We ran SCAN on a (100)-oriented surface of RbO4Br (Pnma, #62) (film 14.1 angstroms in thickness) and found that its electron affinity χ is 3.16 eV.
When a (11-20)-oriented surface of PdGaO2 (R-3m, #166) (film 5.9 angstroms in thickness) is calculated with r²SCAN, the electron affinity χ is 4.78 eV.
We ran GAM on a sheet of CdMn2Br6 and found that its electron affinity χ is 3.92 eV.
We ran HSE on the (010) surface of Zr2NiS4 (Cm) (7.3 Å film) and found that its electron affinity χ is 3.92 eV.
When a (100)-oriented surface of MgCd2O3 (Cmc21, #36) (film 10.5 angstroms in thickness) is calculated with sX-LDA, the electron affinity χ is 4.45 eV.
We ran r²SCAN on a (100)-oriented surface of Mg2Cd3S3Se2 (Imm2, #44) (film 6.2 angstroms in thickness) and found that its electron affinity χ is 3.70 eV.
When a (010)-oriented surface of Hg3ZnS4 (Cm, #8) (film 4.0 angstroms in thickness) is calculated with HISS+SOC, the electron affinity χ is 3.78 eV.
When a (110)-oriented surface of Na5Cl4Br (C2/m, #12) (film 7.6 angstroms in thickness) is calculated with HISS, the electron affinity χ is 1.70 eV.
We ran r²SCAN on a (100)-oriented surface of monoclinic NaNiO2 (film 7.5 angstroms in thickness) and found that its electron affinity χ is 5.56 eV.
When a (100)-oriented surface of Mg2Cd3STe4 (Imm2, #44) (film 9.0 angstroms in thickness) is calculated with r²SCAN, the electron affinity χ is 3.51 eV.
When a (010)-oriented surface of SnGe3Se3Te (Cm, #8) (film 4.1 angstroms in thickness) is calculated with GGA-PBEsol, the electron affinity χ is 3.95 eV.
When a (11-20)-oriented surface of LaAuZnAs2 (P3m1, #156) (film 4.3 angstroms in thickness) is calculated with HSE, the electron affinity χ is 2.70 eV.
We ran HLE17 on a 2D sheet of CrSCl (P3m1, #156) (1L nanosheet) and found that its electron affinity χ is 6.66 eV.
We ran GGA-PBEsol on the (100) surface of In2AlPSb2 (I-4m2) (8.8 Å film) and found that its electron affinity χ is 3.99 eV.
When a (100)-oriented surface of α-ThCl4 (film 9.7 angstroms in thickness) is calculated with GGA-PBEsol, the electron affinity χ is 4.30 eV.
We ran LDA on the (11-20) surface of CaMg2AsSb (P3m1) (9.0 Å film) and found that its electron affinity χ is 3.54 eV.